Calculated properties

* clean β-Si₃N₄(0001) surface, Cl atom (bonded to Si of the surface) of reacted SiHCl3 (split into Cl2HSi (on N and Si) and Cl (on Si)), coverage 0.67 × 10¹⁴ cm⁻²: HSE06 ΔSCF on r2SCAN+rVV10 geometries (remark: its lab check passed, but had no case like this; the surface is metastable, as it has a lower form; other products may be lower) Cl 2p3/2 core-level binding energy (CLBE, from the surface's pre-adsorption vacuum level, aligned to one measured peak) 205.02 eV
* indium zinc oxide (amorphous, 1 In per 5 Zn), In atom (bonded to 5 O at 2.13 to 2.18 Å), pristine structure from quench run 4: r2SCAN with semicore states (remark: such values missed their lab check, which had only other elements; a learned potential made the glass) C_Q(¹¹⁵In) 185 MHz
* amorphous phase of In-Ga-Zn-O with 2:1:1 cation stoichiometry, O atom (bonded to 3 In and 1 Ga at 1.98 to 2.32 Å), pristine structure from quench run 8: LAK on r2SCAN geometries (remark: such values missed their lab check; a learned potential made the glass) NQCC C_Q for ¹⁷O 1.80 MHz
* indium zinc oxide (amorphous, 5 In per 1 Zn), O atom (bonded to 3 In; 3.73 Å from the defect) at interstitial H (charge -1; as a hydroxyl; nearest metals In at 2.5 Å, In at 2.6 Å, In at 2.6 Å, In at 2.8 Å and In at 2.9 Å): DFT (r2SCAN) (remark: not checked against measurements; a learned potential made the glass; it may ionize in a larger cell; metals trap two of the electrons, and in HSE06 such forms are almost never as stable as charge +1; without the cell's charged background, about 0.2 eV higher per unit of positive charge; with the core hole its sign may differ) O 1s BE shift (initial state only) vs. mean O BE of the defect-free film -0.31 eV, ΔEB(O 1s, initial state) with respect to the same site in the defect-free cell 0.13 eV